1. Ti3P in P4_2/n: DFT (r2SCAN) density 4.72 g/cm³, energy above competing phases -53 meV/atom, cohesive energy 5.29 eV/atom, states at Fermi level 0.61 per eV per atom; vs expt.: density = 4.64 g/cm³ (X-ray)
2. La3Pd4Sb4 in Immm: DFT (r2SCAN) density 8.14 g/cm³, energy above competing phases 39 meV/atom, cohesive energy 4.58 eV/atom, states at Fermi level 0.37 per eV per atom